First-principles data

| Crystal | Space group | System | Method | Remark | Adsorption energy of CO in the RPA [eV] |
|---|---|---|---|---|---|
| Mo3Si4 | I4/mmm | (001) face | RPA, on RPBE's structures | - | -0.34 |
| TaNbC2 | R-3m | (10-14) face, sites: 2 | RPA, on RPBE's structures | - | -0.55 |
| B1 magnesium sulfide | - | (100) face, sites: 1 | RPA, on RPBE's structures | - | -0.26 |
| Hf2TiN3 | I4/mmm | (001) face | RPA, on RPBE's structures | - | -0.36 |
| HoRh6GeSi3 | P-6m2 | (0001) face, sites: 2 | RPA, on RPBE's structures | - | -2.19 |
| BaAgPb4 | Cmcm | (010) face | RPA, on RPBE's structures | relaxed again to a volume 10% larger than its try's | -0.21 |
| HfCuGe | Pnma | (010) surface | RPA, on RPBE's structures | - | -1.65 |
| Ti3ZnN | Cmcm | (001) face, sites: 1 | RPA, on RPBE's structures | - | -2.29 |
| Ni5Ir | C2/m | (310) face | RPA, on RPBE's structures | - | -1.76 |
| Ga2Hf5N3 | R-3m | (0001) face | RPA, on RPBE's structures | - | -2.26 |
| SrTcP | P4/nmm | (001) face, sites: 2 | RPA, on RPBE's structures | - | -1.08 |
| LiNi2Sn | Fm-3m | (110) surface | RPA, on RPBE's structures | - | -1.31 |
| B2 RhGa | Pm-3m | (110) surface | RPA, on RPBE's structures | - | -1.35 |
| Ti3TaC2 | R-3m | (0001) face | RPA, on RPBE's structures | - | -2.57 |
| A15 Mo3Ir | - | (100) face | RPA, on RPBE's structures | - | -1.78 |
| CaZn2Ge2 | I4/mmm | (112) face | RPA, on RPBE's structures | - | -0.36 |
| Zr2BTe | P63/mmc | (0001) face, sites: 2 | RPA, on RPBE's structures | - | -2.81 |
| ErNiIr | Imma | (101) face | RPA, on RPBE's structures | - | -2.35 |
| Pr2NiIr3 | R-3m | (0001) face | RPA, on RPBE's structures | - | -2.09 |
| CuZn2GaTe4 | I-42m | (001) surface, sites: 1 | RPA, on RPBE's structures | - | -0.06 |
| HfTaC2 | R-3m | (10-14) face | RPA, on RPBE's structures | - | -0.54 |
| Mg2Rh3In | Cmmm | (010) surface | RPA, on RPBE's structures | - | -1.75 |
| L12 Cu3Ag | Pm-3m | (111) surface | RPA, on RPBE's structures | relaxed again to a volume 8% larger than its try's | -0.53 |
| K2UO4 | I4/mmm | (001) surface, sites: 1 | RPA, on RPBE's structures | - | -0.10 |
| Zr6CN2 | C2/m | (110) face, sites: 2 | RPA, on RPBE's structures | - | -3.09 |
| Pr2Ni2Au | Cmmm | (010) surface | RPA, on RPBE's structures | - | -1.54 |
| Ti8C4O3 | C2/m | (20-1) face | RPA, on RPBE's structures | - | -2.55 |
| Ag2SiTe3 | Imm2 | (010) face | RPA, on RPBE's structures | relaxed again to a volume 9% larger than its try's | 0.03 |
| TmAuGa2 | Cmcm | (110) surface | RPA, on RPBE's structures | - | -0.64 |
| Ti2ZnN | Cmcm | (010) face | RPA, on RPBE's structures | - | -1.06 |
| alpha-ThSi2-type lanthanum digermanide | - | (110) face | RPA, on RPBE's structures | - | -0.31 |
| Hf2InN | P63/mmc | (0001) face | RPA, on RPBE's structures | - | -2.16 |